Calculated properties

| Formula | Case | Method | Remark | Result |
|---|---|---|---|---|
| reaction Ru(dmbd)(CO)3* → Ru(CH3C(CH)C(CH2)CH3)(CO)3* + H* on Ru(10-15) precovered with 11.8 H per nm² | 1.69 nm² cell, dmbd: 2,3-dimethylbutadiene | harmonic transition-state theory on RPBE//rev-vdW-DF2 | an adsorbed state may be short-lived; it may split as it lands; may be too fast, as any rise to the separated fragments isn't counted; the reactant is unbound in this method, so this means little | log10 of the forward rate coefficient in s⁻¹ at 200 °C 3.4; log10 of the forward rate coefficient in s⁻¹ at 300 °C 4.9; log10 of the forward rate coefficient in s⁻¹ at 400 °C 6.0 |
| reaction AlCpCl* → Al(Cp)* + Cl* on Al/Ir-terminated IrAl(110) | - | harmonic transition-state theory on rev-vdW-DF2 | this method missed its lab check on barriers; an adsorbate's ring lies on the surface, and has nearly left its metal | log10 of the forward rate coefficient in s⁻¹ at 200 °C 1.6; log10 of the forward rate coefficient in s⁻¹ at 300 °C 3.9; log10 of the forward rate coefficient in s⁻¹ at 400 °C 5.5 |
| dissociation of adsorbed Rh(CH2CHCH2)(CO)2 into adsorbed Rh(CH2CHCH)(CO)2 and H on CH2CHCH2-precovered Al/Rh-terminated RhAl(110) (2.0 CH2CHCH2/nm²) | in-plane cell area 1.01 nm² | harmonic transition-state theory on optB88-vdW//rev-vdW-DF2 | the same calculation in rev-vdW-DF2 missed its lab check on clean surfaces' barriers; may be too fast, as any rise to the separated fragments isn't counted | log10 of the forward rate coefficient in s⁻¹ at 200 °C 3.4; log10 of the forward rate coefficient in s⁻¹ at 300 °C 5.1; log10 of the forward rate coefficient in s⁻¹ at 400 °C 6.4; log₁₀ of the reaction probability per gas-surface collision at 300 °C, without blocking by the layer 0.0 |
| reaction Rh(CH2CHCHCH2)(Cp)* + O* → Rh(CH2CHCHCH2)* + cyclo[CH(O)CHCHCHCH]* on Rh(100) | - | harmonic transition-state theory on RPBE//rev-vdW-DF2 | an adsorbate's ring lies on the surface, and has nearly left its metal; only an estimate, as no saddle converged | log10 k_fwd (s⁻¹ per site, unit coverages) at 200 °C 0.4; log10 k_fwd (s⁻¹ per site, unit coverages) at 300 °C 2.6; log10 k_fwd (s⁻¹ per site, unit coverages) at 400 °C 4.2 |
| elementary step SiH3Cl* → SiH2Cl* + H* on the Si termination of CoSi2(111) at 5.4 nm⁻² Co precoverage | in-plane cell area 1.12 nm² | harmonic transition-state theory on r²SCAN+rVV10//rev-vdW-DF2 | the same calculation in rev-vdW-DF2 missed its lab check on clean surfaces' barriers; may include the slab's own magnetism; an adsorbed state may be short-lived; it may split as it lands; DFT didn't follow the whole path | log10 of the forward rate coefficient in s⁻¹ at 200 °C 12.7; log10 of the forward rate coefficient in s⁻¹ at 300 °C 12.7; log10 of the forward rate coefficient in s⁻¹ at 400 °C 12.8 |
| elementary step CH3CCHCCH3* + * → CH3CCHCCH2* + H* on NiAl(100) with Al termination | - | harmonic transition-state theory on rev-vdW-DF2 | this method missed its lab check on barriers | log10 of the forward rate coefficient in s⁻¹ at 200 °C 1.5; log10 of the forward rate coefficient in s⁻¹ at 300 °C 3.4; log10 of the forward rate coefficient in s⁻¹ at 400 °C 4.8; log₁₀(k_−1/s⁻¹), reverse step, per site with θ = 1 for each reacting adsorbate, T = 300 °C 4.0 |
| the reaction Ti(cyclo[CCHCHCHCH])(CH3)2(Cp)* → Ti(CH3)2(Cp)* + cyclo[CCHCHCHCH]* on Si/Ti-terminated C54-TiSi2(131) (axes a < b < c) | - | harmonic transition-state theory on optB88-vdW//rev-vdW-DF2 | the same calculation in rev-vdW-DF2 missed its lab check on barriers; an adsorbate's ring lies on the surface, and has nearly left its metal | log10 of the forward rate coefficient in s⁻¹ at 200 °C 4.3; log10 of the forward rate coefficient in s⁻¹ at 300 °C 6.0; log10 of the forward rate coefficient in s⁻¹ at 400 °C 7.1 |
| reaction Pt(CH3)3(Cp)* → Pt(CH3)3* + (Cp)* on Si-terminated PtSi(011) (axes b < a < c) precovered with 5.7 Cl per nm² | in-plane cell area 1.58 nm² | harmonic transition-state theory on r²SCAN+rVV10//rev-vdW-DF2 | the same calculation in rev-vdW-DF2 missed its lab check on clean surfaces' barriers; the surface itself rearranges; the layer rearranges into a higher form than its reference, and a lower one may exist; DFT didn't follow the whole path; may be too fast, as any rise to the separated fragments isn't counted | log10 of the forward rate coefficient in s⁻¹ at 200 °C 0.1; log10 of the forward rate coefficient in s⁻¹ at 300 °C 2.2; log10 of the forward rate coefficient in s⁻¹ at 400 °C 3.6; log₁₀ of the reaction probability per gas-surface collision at 300 °C, without blocking by the layer -11.7 |
| CH3CH2OH* + F* → CH3CH2O* + HF* on Pt(111) | - | harmonic transition-state theory on rev-vdW-DF2 | this method missed its lab check on barriers; a lower minimum lies just before the saddle | log10 k_fwd (s⁻¹ per site, unit coverages) at 200 °C 13.0; log10 k_fwd (s⁻¹ per site, unit coverages) at 300 °C 13.1; log10 k_fwd (s⁻¹ per site, unit coverages) at 400 °C 13.1 |
| reaction Al(Me-amd)I2* → AlI2* + Me-amd* on Al/Cu-terminated η2-CuAl(001) (axes b < c < a) | Me-amd: N,N'-dimethylacetamidinate | harmonic transition-state theory on optB88-vdW//rev-vdW-DF2 | the same calculation in rev-vdW-DF2 missed its lab check on barriers | log10 of the forward rate coefficient in s⁻¹ at 200 °C 6.7; log10 of the forward rate coefficient in s⁻¹ at 300 °C 8.0; log10 of the forward rate coefficient in s⁻¹ at 400 °C 8.9; log₁₀(k_−1/s⁻¹), reverse step, per site with θ = 1 for each reacting adsorbate, T = 300 °C 9.4; log10 of the reaction probability per gas-surface collision at 300 °C 0.0 |
| CH3OH* → CH3O* + H* on Ir(111) precovered with 3.9 CO/nm² | in-plane cell area 1.03 nm² | harmonic transition-state theory on RPBE//rev-vdW-DF2 | the reactant is unbound in this method, so this means little | log10 of the forward rate coefficient in s⁻¹ at 200 °C 4.9; log10 of the forward rate coefficient in s⁻¹ at 300 °C 6.2; log10 of the forward rate coefficient in s⁻¹ at 400 °C 7.1 |
| the reaction COOH* → CO* + OH* on Si/Ti-terminated Ti5Si3(0001) | - | harmonic transition-state theory on RPBE//rev-vdW-DF2 | the program warned about an electronic state | log10 of the forward rate coefficient in s⁻¹ at 200 °C 12.8; log10 of the forward rate coefficient in s⁻¹ at 300 °C 12.8; log10 of the forward rate coefficient in s⁻¹ at 400 °C 12.8; log₁₀(k_−1/s⁻¹), reverse step, per site with θ = 1 for each reacting adsorbate, T = 300 °C -5.2 |